First-principles data

Compound  Functional  Remark  Result  lab value
chalcopyrite MgGeP2(110)/tetragonal CuGaSe2(110) heterostructure  r²SCAN+rVV10  not checked against measurements  valence band offset of MgGeP2 with respect to CuGaSe2 -0.64 eV; conduction band offset of MgGeP2 with respect to CuGaSe2 0.47 eV  -
tetragonal SnO2(100)/orthorhombic CaSc2O4(001) heterostructure  r²SCAN+rVV10 with HSE06 band edges  -  valence band offset of SnO2 with respect to CaSc2O4 -1.26 eV; conduction band offset of SnO2 with respect to CaSc2O4 -3.60 eV  -
trigonal CaZn2P2(0001)/hexagonal WS2(0001) heterostructure  r²SCAN+rVV10 with HSE06 band edges  -  valence band offset of CaZn2P2 with respect to WS2 0.68 eV; conduction band offset of CaZn2P2 with respect to WS2 0.67 eV  -
zinc-blende BeTe(100)/tetragonal InGaP2(001) [zincblende (100)] heterostructure, coincidence cell 4  r²SCAN+rVV10 with dielectric-dependent hybrid r²SCAN band edges  not checked against measurements  valence band offset of BeTe with respect to InGaP2 0.37 eV; conduction band offset of BeTe with respect to InGaP2 1.20 eV  -
Fdd2 TiP2S6(100) on P4/nmm BiOF(001)  r²SCAN+rVV10 with HSE06 band edges  -  valence band offset of TiP2S6 with respect to BiOF 0.34 eV  -
rhombohedral Ga2O3(0001)/rhombohedral Bi2GeTe4(0001) heterostructure  r²SCAN+rVV10 with HSE06 band edges  -  valence band offset of Ga2O3 with respect to Bi2GeTe4 -2.16 eV  -
rhombohedral CuInO2(01-12)/orthorhombic CaNb2O4(010) heterostructure  r²SCAN+rVV10 with HSE06 band edges  -  valence band offset of CuInO2 with respect to CaNb2O4 -1.68 eV; conduction band offset of CuInO2 with respect to CaNb2O4 -2.09 eV  -
Pnma PbBr2(001) on Pnnm Bi2O2S(021)  r²SCAN+rVV10 with HSE06 band edges  -  valence band offset of PbBr2 with respect to Bi2O2S -0.78 eV  -
F-43m GaAs(110) on P-4m2 AlGaAs2(100) [zincblende (110)]  r²SCAN+rVV10 with HSE06 band edges  not checked against measurements  valence band offset of GaAs with respect to AlGaAs2 0.30 eV; conduction band offset of GaAs with respect to AlGaAs2 -0.14 eV  the interface of GaAs with Ga0.5Al0.5As: valence band offset 210 meV (in size, deduced from two-dimensional hole gas at modulation-doped heterojunction)
tetragonal AgInS2(101)/tetragonal CdSnP2(101) heterostructure, coincidence cell 2  r²SCAN+rVV10  this method missed its lab check  valence band offset of AgInS2 with respect to CdSnP2 -0.29 eV; conduction band offset of AgInS2 with respect to CdSnP2 -0.34 eV  -
layered LiNbO2(0001)/tetragonal TeO2(101) heterostructure  r²SCAN+rVV10 with HSE06 band edges  -  valence band offset of LiNbO2 with respect to TeO2 3.52 eV; conduction band offset of LiNbO2 with respect to TeO2 1.76 eV  -
orthorhombic CaBr2(100)/monoclinic Ba3As14(011) heterostructure  r²SCAN+rVV10 with HSE06 band edges  -  valence band offset of CaBr2 with respect to Ba3As14 -2.58 eV; conduction band offset of CaBr2 with respect to Ba3As14 1.55 eV  -
tetragonal LaOF(100)/orthorhombic TlI(010) heterostructure  r²SCAN+rVV10 with HSE06 band edges  -  valence band offset of LaOF with respect to TlI -1.90 eV  -
orthorhombic AlInN2(010) [wurtzite (10-10)]/orthorhombic SrCO3(101) heterostructure  r²SCAN+rVV10 with HSE06 band edges  -  valence band offset of AlInN2 with respect to SrCO3 1.81 eV; conduction band offset of AlInN2 with respect to SrCO3 -2.08 eV  -
monoclinic As2Te3(100)/β-FeSi2(010) heterostructure  r²SCAN+rVV10 with HSE06 band edges  -  valence band offset of As2Te3 with respect to FeSi2 -0.11 eV; conduction band offset of As2Te3 with respect to FeSi2 -1.07 eV  -
rhombohedral BaNiF6(11-20)/InSe(0001) (P63/mmc) heterostructure  r²SCAN+rVV10 with HSE06 band edges  -  valence band offset of BaNiF6 with respect to InSe -3.58 eV; conduction band offset of BaNiF6 with respect to InSe -0.72 eV  -
rhombohedral BaTiF6(11-20)/tetragonal CdAs2(100) heterostructure  r²SCAN+rVV10 with HSE06 band edges  -  valence band offset of BaTiF6 with respect to CdAs2 -5.89 eV; conduction band offset of BaTiF6 with respect to CdAs2 -0.16 eV  -
cubic AlP(110)/tetragonal AlGaAs2(100) [zincblende (110)] heterostructure  HSE06 hybrid DFT  not checked against measurements  valence band offset of AlP with respect to AlGaAs2 -0.95 eV; conduction band offset of AlP with respect to AlGaAs2 -0.45 eV  -
tetragonal SnO2(110)/tetragonal Li2CN2(100) heterostructure  r²SCAN+rVV10 with HSE06 band edges  -  valence band offset of SnO2 with respect to Li2CN2 -1.99 eV; conduction band offset of SnO2 with respect to Li2CN2 -4.06 eV  -
I-42d CdSnP2(100) on F-43m CuI(100), fit 2  r²SCAN+rVV10 with HSE06 band edges  not checked against measurements  valence band offset of CdSnP2 with respect to CuI 0.30 eV; conduction band offset of CdSnP2 with respect to CuI -1.06 eV  -
chalcopyrite CuAlTe2(103)/tetragonal AgInSe2(103) heterostructure, coincidence cell 2  r²SCAN+rVV10 with dielectric-dependent hybrid r²SCAN band edges  not checked against measurements  valence band offset of CuAlTe2 with respect to AgInSe2 0.58 eV; conduction band offset of CuAlTe2 with respect to AgInSe2 1.77 eV  -
cubic BaSe(100)/HfO2(001) (Pbca) heterostructure  r²SCAN+rVV10 with HSE06 band edges  -  valence band offset of BaSe with respect to HfO2 2.57 eV; conduction band offset of BaSe with respect to HfO2 -0.77 eV  -
monoclinic LaNbO4(110)/cubic Rb2O(100) heterostructure  r²SCAN+rVV10 with HSE06 band edges  -  valence band offset of LaNbO4 with respect to Rb2O -1.49 eV; conduction band offset of LaNbO4 with respect to Rb2O 1.02 eV  -
F-43m CdSe(110) on I-42d AgGaTe2(110)  r²SCAN+rVV10  not checked against measurements  valence band offset of CdSe with respect to AgGaTe2 -0.92 eV; conduction band offset of CdSe with respect to AgGaTe2 -0.62 eV  -
trigonal SrZn2P2(0001)/tetragonal HfO2(101) heterostructure  r²SCAN+rVV10 with HSE06 band edges  -  valence band offset of SrZn2P2 with respect to HfO2 3.55 eV; conduction band offset of SrZn2P2 with respect to HfO2 -1.31 eV  -
tetragonal AgIn5Se8(001)/tetragonal InGaP2(100) [zincblende (110)] heterostructure  r²SCAN+rVV10 with HSE06 band edges  -  valence band offset of AgIn5Se8 with respect to InGaP2 -0.38 eV; conduction band offset of AgIn5Se8 with respect to InGaP2 -0.97 eV  -
P4/nmm SrTiN2(001) on P-4m2 InGaAs2(001) [zincblende (100)]  r²SCAN+rVV10 with HSE06 band edges  -  valence band offset of SrTiN2 with respect to InGaAs2 0.32 eV; conduction band offset of SrTiN2 with respect to InGaAs2 1.68 eV  -
Cmcm Ta3N5(110) on I-42d MgGeP2(100)  r²SCAN+rVV10 with HSE06 band edges  -  valence band offset of Ta3N5 with respect to MgGeP2 -1.35 eV; conduction band offset of Ta3N5 with respect to MgGeP2 -1.20 eV  -
orthorhombic InVO4(011)/tetragonal ZnSiAs2(100) heterostructure  r²SCAN+rVV10 with HSE06 band edges  -  valence band offset of InVO4 with respect to ZnSiAs2 -3.65 eV; conduction band offset of InVO4 with respect to ZnSiAs2 -0.70 eV  -
orthorhombic BaTiO3(010)/tetragonal SnO(001) heterostructure  r²SCAN+rVV10 with HSE06 band edges  -  valence band offset of BaTiO3 with respect to SnO -3.01 eV; conduction band offset of BaTiO3 with respect to SnO 0.27 eV  -
cubic RuSi(100)/trigonal GeO2(10-11) heterostructure  r²SCAN+rVV10 with HSE06 band edges  -  valence band offset of RuSi with respect to GeO2 3.93 eV; conduction band offset of RuSi with respect to GeO2 -0.81 eV  -
I-42m Cu2HgGeS4(110) on Pn-3m SiC2N4(110)  r²SCAN+rVV10 with HSE06 band edges  -  valence band offset of Cu2HgGeS4 with respect to SiC2N4 2.79 eV; conduction band offset of Cu2HgGeS4 with respect to SiC2N4 -1.69 eV  -